Simulation summary

Cu2ILuSe2 (R3m, #160); a calculation of effective masses (r2SCAN on HSE06's structure, without spin-orbit coupling); effective hole mass mh* along the direction of smallest mass: 0.686 mₑ; hole effective mass in the heaviest direction: 2.281 mₑ; energy separation between the highest and second-highest valence bands at the VBM k-point: 0.00 eV
Sr4As2O (I4/mmm); a calculation of effective masses (r2SCAN on HSE06's structure, without spin-orbit coupling); effective hole mass mh* along the direction of smallest mass: 0.80 mₑ; hole effective mass in the heaviest direction: 1.62 mₑ; energy separation between the highest and second-highest valence bands at the VBM k-point: 0.00 eV; minimum energy separation to the next conduction band for states near the CBM: 0.60 eV; minimum splitting between the top two valence bands near the VBM: 0.00 eV; mean m* of the heavier charge carrier (r²SCAN): 0.97 mₑ
O4SbSc (I4_1md, #109); a calculation of effective masses (r2SCAN on HSE06's structure, without spin-orbit coupling); effective hole mass mh* along the direction of smallest mass: 1.88 mₑ; hole effective mass in the heaviest direction: 1.91 mₑ; energy separation between the highest and second-highest valence bands at the VBM k-point: 0.38 eV; minimum energy separation to the next conduction band for states near the CBM: 1.70 eV; minimum splitting between the top two valence bands near the VBM: 0.35 eV
PtSSn (Pca2_1, #29); a calculation of effective masses (r2SCAN on HSE06's structure, without spin-orbit coupling); effective hole mass mh* along the direction of smallest mass: 0.31 mₑ; hole effective mass in the heaviest direction: 0.75 mₑ; energy separation between the highest and second-highest valence bands at the VBM k-point: 0.73 eV; minimum energy separation to the next conduction band for states near the CBM: 0.26 eV; minimum splitting between the top two valence bands near the VBM: 0.16 eV
AlNaS4Sn (I-4, #82); r²SCAN; effective hole mass mh* along the direction of smallest mass: 0.82 mₑ; hole effective mass in the heaviest direction: 1.85 mₑ; hole DOS mass: 1.28 mₑ; energy separation between the highest and second-highest valence bands at the VBM k-point: 0.39 eV; minimum splitting between the top two valence bands near the VBM: 0.31 eV; absolute VBM offset between spin channels: 0.00 eV
Cd2Se3Sn (R3m, #160); a calculation of effective masses (r2SCAN on LDA's structure, without spin-orbit coupling); effective hole mass mh* along the direction of smallest mass: 0.62 mₑ; hole effective mass in the heaviest direction: 0.68 mₑ; hole DOS mass: 3.17 mₑ; energy separation between the highest and second-highest valence bands at the VBM k-point: 1.40 eV; minimum splitting between the top two valence bands near the VBM: 1.02 eV; average effective mass of the heavier carrier: 0.64 mₑ
Li4P2Sr (R-3m, #166); a calculation of effective masses (r2SCAN on HSE06's structure, without spin-orbit coupling); effective hole mass mh* along the direction of smallest mass: 0.49 mₑ; hole effective mass in the heaviest direction: 1.72 mₑ; energy separation between the highest and second-highest valence bands at the VBM k-point: 0.00 eV; minimum energy separation to the next conduction band for states near the CBM: 1.22 eV; minimum splitting between the top two valence bands near the VBM: 0.00 eV
BaO3Po (R3c, #161); a calculation of effective masses (r2SCAN on HSE06's structure, without spin-orbit coupling); effective hole mass mh* along the direction of smallest mass: 1.07 mₑ; hole effective mass in the heaviest direction: 1.25 mₑ; energy separation between the highest and second-highest valence bands at the VBM k-point: 1.12 eV; minimum energy separation to the next conduction band for states near the CBM: 0.00 eV; minimum splitting between the top two valence bands near the VBM: 0.98 eV
Ag2Cd5In4Se12 (P21); r2SCAN+rVV10; effective hole mass mh* along the direction of smallest mass: 1.45 mₑ; hole effective mass in the heaviest direction: 2.50 mₑ; hole DOS mass: 2.12 mₑ; energy separation between the highest and second-highest valence bands at the VBM k-point: 0.02 eV; minimum splitting between the top two valence bands near the VBM: 0.00 eV; absolute VBM offset between spin channels: 0.00 eV
lithium niobate-type GeO3Zn; a calculation of effective masses (r2SCAN on HSE06's structure, without spin-orbit coupling); effective hole mass mh* along the direction of smallest mass: 2.54 mₑ; hole effective mass in the heaviest direction: 4.39 mₑ; energy separation between the highest and second-highest valence bands at the VBM k-point: 0.00 eV; minimum vertical separation between the two lowest conduction bands near the CBM (r2SCAN): 3.60 eV; minimum splitting between the top two valence bands near the VBM: 0.00 eV
FeIn3O6 (Ia-3); r2SCAN+U; effective hole mass mh* along the direction of smallest mass: 4.84 mₑ; hole effective mass in the heaviest direction: 4.84 mₑ; hole DOS mass: 8.65 mₑ; energy separation between the highest and second-highest valence bands at the VBM k-point: 0.00 eV; minimum splitting between the top two valence bands near the VBM: 0.00 eV; absolute VBM offset between spin channels: 0.00 eV
chalcopyrite-type P2SiZn; a calculation of effective masses (r2SCAN on HSE06+D3's structure, without spin-orbit coupling); effective hole mass mh* along the direction of smallest mass: 0.41 mₑ; hole effective mass in the heaviest direction: 0.48 mₑ; energy separation between the highest and second-highest valence bands at the VBM k-point: 0.15 eV; minimum energy separation to the next conduction band for states near the CBM: 0.64 eV; minimum splitting between the top two valence bands near the VBM: 0.07 eV; mean m* of the heavier charge carrier (r²SCAN): 0.46 mₑ [experiment: hole mass = 0.4 m_e (300 K, Hall effect)]
zincite (OZn); a calculation of effective masses (r2SCAN on HSE06's structure, without spin-orbit coupling); effective hole mass mh* along the direction of smallest mass: 1.65 mₑ; hole effective mass in the heaviest direction: 2.69 mₑ; energy separation between the highest and second-highest valence bands at the VBM k-point: 0.00 eV; minimum energy separation to the next conduction band for states near the CBM: 4.47 eV; minimum splitting between the top two valence bands near the VBM: 0.00 eV [experiment: hole mass = 0.59 m_e (wurtzite, single value)]
AgScTe2 (P3m1, #156); a calculation of effective masses (r2SCAN on HSE06+D3's structure, without spin-orbit coupling); effective hole mass mh* along the direction of smallest mass: 0.22 mₑ; hole effective mass in the heaviest direction: 0.84 mₑ; energy separation between the highest and second-highest valence bands at the VBM k-point: 0.00 eV; minimum energy separation to the next conduction band for states near the CBM: 1.12 eV; minimum splitting between the top two valence bands near the VBM: 0.00 eV; mean m* of the heavier charge carrier (r²SCAN): 0.70 mₑ
MnBr2 (P-3m1); r2SCAN+U; effective hole mass mh* along the direction of smallest mass: 1.63 mₑ; energy separation between the highest and second-highest valence bands at the VBM k-point: 0.00 eV
zircon-type YAsO4 (I41/amd); a calculation of effective masses (r2SCAN on HSE06's structure, without spin-orbit coupling); effective hole mass mh* along the direction of smallest mass: 2.62 mₑ; hole effective mass in the heaviest direction: 6.51 mₑ; energy separation between the highest and second-highest valence bands at the VBM k-point: 0.36 eV; minimum energy separation to the next conduction band for states near the CBM: 1.86 eV; minimum splitting between the top two valence bands near the VBM: 0.02 eV
P2SrZn2 (P-3m1, #164); r2SCAN+rVV10; effective hole mass mh* along the direction of smallest mass: 0.29 mₑ; hole effective mass in the heaviest direction: 0.69 mₑ; hole DOS mass: 0.72 mₑ; energy separation between the highest and second-highest valence bands at the VBM k-point: 0.00 eV; minimum splitting between the top two valence bands near the VBM: 0.00 eV; absolute VBM offset between spin channels: 0.00 eV
O8TaYZr2 (P2/c, #13); a calculation of effective masses (r2SCAN on HSE06's structure, without spin-orbit coupling); effective hole mass mh* along the direction of smallest mass: 0.74 mₑ; hole effective mass in the heaviest direction: 41.1 mₑ; energy separation between the highest and second-highest valence bands at the VBM k-point: 0.19 eV; minimum energy separation to the next conduction band for states near the CBM: 0.24 eV; minimum splitting between the top two valence bands near the VBM: 0.05 eV; energy separation between the CBM and the opposite-spin conduction band edge: 0.00 eV
cubic CaSiO3 perovskite (Pm-3m); a calculation of effective masses (r2SCAN on HSE06's structure, without spin-orbit coupling); effective hole mass mh* along the direction of smallest mass: 1.52 mₑ; hole effective mass in the heaviest direction: 1.52 mₑ; energy separation between the highest and second-highest valence bands at the VBM k-point: 0.00 eV; minimum energy separation to the next conduction band for states near the CBM: 0.72 eV; minimum splitting between the top two valence bands near the VBM: 0.00 eV
BaBi2MgO6 (R3); a calculation of effective masses (r2SCAN on HSE06's structure, without spin-orbit coupling); effective hole mass mh* along the direction of smallest mass: 2.90 mₑ; hole effective mass in the heaviest direction: 5.58 mₑ; energy separation between the highest and second-highest valence bands at the VBM k-point: 0.81 eV; minimum vertical separation between the two lowest conduction bands near the CBM (r2SCAN): 3.35 eV; minimum splitting between the top two valence bands near the VBM: 0.55 eV
AlHg2PSe2 (Cc, #9); a calculation of effective masses (r2SCAN on HSE06's structure, without spin-orbit coupling); effective hole mass mh* along the direction of smallest mass: 0.33 mₑ; hole effective mass in the heaviest direction: 6.37 mₑ; energy separation between the highest and second-highest valence bands at the VBM k-point: 0.35 eV; minimum energy separation to the next conduction band for states near the CBM: 0.97 eV; minimum splitting between the top two valence bands near the VBM: 0.20 eV; mean m* of the heavier charge carrier (r²SCAN): 0.85 mₑ
inverse spinel Mg2SnO4 (Imma); a calculation of effective masses (r2SCAN on HSE06's structure, without spin-orbit coupling); effective hole mass mh* along the direction of smallest mass: 1.12 mₑ; energy separation between the highest and second-highest valence bands at the VBM k-point: 0.04 eV; minimum energy separation to the next conduction band for states near the CBM: 2.42 eV; minimum splitting between the top two valence bands near the VBM: 0.00 eV
ordered TeI0.5Cl0.5 (C2/m, #12); a calculation of effective masses (r2SCAN on HSE06+D3's structure, without spin-orbit coupling); effective hole mass mh* along the direction of smallest mass: 0.42 mₑ; hole effective mass in the heaviest direction: 3.14 mₑ; energy separation between the highest and second-highest valence bands at the VBM k-point: 0.10 eV; minimum energy separation to the next conduction band for states near the CBM: 0.36 eV; minimum splitting between the top two valence bands near the VBM: 0.01 eV; mean m* of the heavier charge carrier (r²SCAN): 0.84 mₑ
GaS (Pnnm); a calculation of effective masses (r2SCAN on HSE06's structure, without spin-orbit coupling); effective hole mass mh* along the direction of smallest mass: 0.47 mₑ; hole effective mass in the heaviest direction: 1.91 mₑ; energy separation between the highest and second-highest valence bands at the VBM k-point: 0.86 eV; minimum energy separation to the next conduction band for states near the CBM: 0.00 eV; minimum splitting between the top two valence bands near the VBM: 0.40 eV
alpha-SSn; a calculation of effective masses (r2SCAN on HSE06's structure, without spin-orbit coupling); effective hole mass mh* along the direction of smallest mass: 0.36 mₑ; hole effective mass in the heaviest direction: 3.77 mₑ; energy separation between the highest and second-highest valence bands at the VBM k-point: 0.23 eV; minimum energy separation to the next conduction band for states near the CBM: 0.66 eV; minimum splitting between the top two valence bands near the VBM: 0.00 eV; mean m* of the heavier charge carrier (r²SCAN): 0.54 mₑ [experiment: hole mass = 0.95 m_e (orthorhombic, density-of-states)]
Na2AgAs (Cmcm); a calculation of effective masses (r2SCAN on HSE06's structure, without spin-orbit coupling); effective hole mass mh* along the direction of smallest mass: 0.53 mₑ; hole effective mass in the heaviest direction: 1.66 mₑ; energy separation between the highest and second-highest valence bands at the VBM k-point: 0.48 eV; minimum energy separation to the next conduction band for states near the CBM: 0.07 eV; minimum splitting between the top two valence bands near the VBM: 0.16 eV; mean m* of the heavier charge carrier (r²SCAN): 0.71 mₑ
Lu2O2Se (P-3m1, #164); a calculation of effective masses (r2SCAN on HSE06's structure, without spin-orbit coupling); effective hole mass mh* along the direction of smallest mass: 0.51 mₑ; hole effective mass in the heaviest direction: 5.68 mₑ; energy separation between the highest and second-highest valence bands at the VBM k-point: 0.00 eV; minimum vertical separation between the two lowest conduction bands near the CBM (r2SCAN): 1.84 eV; minimum splitting between the top two valence bands near the VBM: 0.00 eV
CaSnSiO5 (C2/c); a calculation of effective masses (r2SCAN on HSE06's structure, without spin-orbit coupling); effective hole mass mh* along the direction of smallest mass: 1.33 mₑ; hole effective mass in the heaviest direction: 24.76 mₑ; energy separation between the highest and second-highest valence bands at the VBM k-point: 0.46 eV; minimum energy separation to the next conduction band for states near the CBM: 2.60 eV; minimum splitting between the top two valence bands near the VBM: 0.29 eV
CsSbO2 (C2/c); a calculation of effective masses (r2SCAN on HSE06's structure, without spin-orbit coupling); effective hole mass mh* along the direction of smallest mass: 1.193 mₑ; hole effective mass in the heaviest direction: 17.781 mₑ; energy separation between the highest and second-highest valence bands at the VBM k-point: 1.43 eV
BiLuO6Ra2 (Fm-3m, #225); a calculation of effective masses (r2SCAN on HSE06's structure, without spin-orbit coupling); effective hole mass mh* along the direction of smallest mass: 1.30 mₑ; hole effective mass in the heaviest direction: 1.30 mₑ; energy separation between the highest and second-highest valence bands at the VBM k-point: 0.18 eV; minimum energy separation to the next conduction band for states near the CBM: 3.46 eV; minimum splitting between the top two valence bands near the VBM: 0.00 eV
GeMg6N2Se (P4/mmm, #123); a calculation of effective masses (r2SCAN on HSE06's structure, without spin-orbit coupling); effective hole mass mh* along the direction of smallest mass: 0.08 mₑ; hole effective mass in the heaviest direction: 0.93 mₑ; energy separation between the highest and second-highest valence bands at the VBM k-point: 0.64 eV; minimum energy separation to the next conduction band for states near the CBM: 0.47 eV; minimum splitting between the top two valence bands near the VBM: 0.56 eV; mean m* of the heavier charge carrier (r²SCAN): 0.20 mₑ
Ba2ScSbO6 (Fm-3m); a calculation of effective masses (r2SCAN on HSE06's structure, without spin-orbit coupling); effective hole mass mh* along the direction of smallest mass: 2.00 mₑ; hole effective mass in the heaviest direction: 2.00 mₑ; energy separation between the highest and second-highest valence bands at the VBM k-point: 0.00 eV; minimum energy separation to the next conduction band for states near the CBM: 0.92 eV; minimum splitting between the top two valence bands near the VBM: 0.00 eV